First-principles data

crystal & space group & method & result \\
\hline
orthorhombic K$_3$CoO$_2$(O$_2$) & Pmmm, No. 47 & r2SCAN+U & atomic volume 20 Å^3/atom \\
monoclinic NaNi$_2$O$_4$ & C2/m, No. 12 & DFT (r2SCAN) & atomic volume 11 Å^3/atom \\
cubic Rb$_2$NiBr$_6$ & Fm$\bar{3}$m, No. 225 & r2SCAN+rVV10 & magnetization M 0.0 μB per atom \\
triclinic SrB$_8$O$_7$N$_4$ & P1, No. 1 & DFT (r2SCAN) & bulk modulus K 78 GPa \\
SrCaRu4As4 & C2/m & DFT (r2SCAN) & E$_{form}$ -0.7 eV atom⁻¹ \\
CsMnZrAsS2 & Cmcm & r2SCAN+rVV10 & highest magnetic moment on any atom 3.68 μ_B; magnetisation μ$_{0M}$ 0.00 T; FM stabilisation energy against the most favourable competing order -166.6 meV per magnetic atom \\
tetragonal ScMn$_3$FePt$_5$ & I4$_1$md, No. 109 & DFT (r2SCAN) & density 13.66 g/cm³; decomposition energy ΔE$_d$ (compound minus competing phases) 104 meV atom⁻¹; cohesive energy E$_c$ 5.40 eV atom⁻¹; N(E$_F$) 0.37 per eV per atom \\
RaSrTe4 & I422 & r2SCAN+rVV10 & theoretical VBM–CBM gap 0.7 eV \\
monoclinic Mn(BF$_4$)F$_2$ & P2$_1$, No. 4 & r2SCAN+U+rVV10 & theoretical VBM–CBM gap 1.6 eV \\
tetragonal Li$_2$Ag$_2$O$_3$ & I$\bar{4}$m2, No. 119 & DFT (r2SCAN) & density 5.59 g/cm³; N(E$_F$) 0.26 per eV per atom \\
Rb2Te3 & Cmc21 & hybrid DFT (HSE06) & theoretical VBM–CBM gap 1.1 eV \\
orthorhombic Li$_3$Ni$_2$Cr$_3$O$_8$ & F222, No. 22 & r2SCAN+U & highest magnetic moment on any atom 2.47 μ_B; magnetisation μ$_{0M}$ 0.00 T; FM stabilisation energy against the most favourable competing order -35 meV per magnetic atom \\